{"compound": "palladium", "method": "DFT-r2SCAN", "near-Fermi-level density of states (DOS, window half-width ≈ 0.4 eV) [states/eV per atom]": 1.757}
{"compound": "Sn3Sb2As(110) slab", "space_group": "I4/mmm", "system": "thickness t = 12.0 Å", "method": "r2SCAN+SOC", "work function [eV]": 4.61}
{"compound": "Mo4SSe5Te2", "space_group": "P1", "system": "neutral S-on-Mo antisite defect (S_{Mo}) (site 1 of 4), 24-atom simulation cell, with respect to the elemental phases", "method": "MS-B86bl", "remark": "doubtful: it includes the strain energy of another functional's geometry", "energy of formation [eV]": 5.08}
{"compound": "Hf8Sn intermetallic", "space_group": "I4/mmm", "method": "DFT-r2SCAN", "remark": "doubtful: it includes the strain energy of another functional's geometry", "heat of formation [eV atom⁻¹]": -0.10}
{"compound": "trirutile nickel tantalate", "system": "As substitutional on Ni (As_{Ni}), 1 of 4 replaced", "method": "AM05", "M_tot per cell [μ_B]": 5, "largest atomic spin magnetic moment [μ_B]": 1.402}
{"compound": "D022 vanadium trialuminide", "system": "Be substitutional on Al (Be_{Al}) (site 2 of 2), 1 of 27 replaced", "method": "DFT-r2SCAN", "unit cell dimension a [Å]": 3.724, "c lattice constant [Å]": 8.242, "mean dopant–neighbour distance over the 12 closest atoms [Å]": 2.687, "relative change in volume per atom [%]": -1.085}
{"compound": "Sc2InN3 (scandium indium nitride)", "space_group": "C2/c", "system": "(010) surface, thickness t = 4.8 Å", "method": "GAM", "work function [eV]": 4.13}
{"compound": "In2Ga2S3Se", "space_group": "Cm", "system": "two-dimensional crystal, 2 monolayers", "method": "PBEsol+D3+SOC", "remark": "doubtful", "electron affinity [eV]": 4.57}
{"compound": "Tl2Cr2PbO8", "space_group": "R-3m", "system": "neutral O vacancy (site 1 of 2), 26-atom cell", "method": "DFT-HSE06", "calculated widest DOS gap near the Fermi level E_F [eV]": 1.306, "calculated energy of the lowest unoccupied state relative to the highest occupied state [eV]": 0.000, "M_tot per cell [μ_B]": 2, "largest atomic spin magnetic moment [μ_B]": 2.220}
{"compound": "SnSTe", "space_group": "I41md", "method": "DFT-r2SCAN", "unit cell dimension a [Å]": 7.851, "c lattice constant [Å]": 11.22}
{"compound": "KCuCl2 (potassium copper chloride)", "space_group": "R-3m", "method": "DFT-r2SCAN", "heat of formation [eV atom⁻¹]": -1.36}
{"compound": "ordered GeS0.125Se0.875", "space_group": "Cm", "system": "neutral Ge-on-Se antisite defect (Ge_{Se}) (site 3 of 5), 32 atoms/cell", "method": "r2SCAN+rVV10", "calculated widest DOS gap near the Fermi level E_F [eV]": 0.253, "calculated energy of the lowest unoccupied state relative to the highest occupied state [eV]": 0.253}
{"compound": "PbZrF6", "system": "(110) film, about 9 Å thick, with Br for the outermost F", "method": "DFT-PBEsol", "electron affinity [eV]": 3.72}
{"compound": "ScPd2AgGa2 intermetallic", "space_group": "P-3m1", "system": "neutral vacant Pd site (Va_{Pd}), 36 atoms/cell", "method": "DFT-r2SCAN", "near-Fermi-level density of states (DOS, window half-width ≈ 0.4 eV) [states/eV per atom]": 0.438}
{"compound": "YbFe4Ge2 (ytterbium iron germanide)", "space_group": "P42/mnm", "system": "(100) surface, thickness t = 10.6 Å", "method": "HSE03", "remark": "doubtful", "work function [eV]": 4.42}
{"compound": "InFeB2O6", "space_group": "R-3", "system": "Pb substitutional on In (Pb_{In}), 1 of 4 replaced", "method": "DFT-PBEsol", "remark": "not the ground state", "energy of substitution [eV]": 1.95}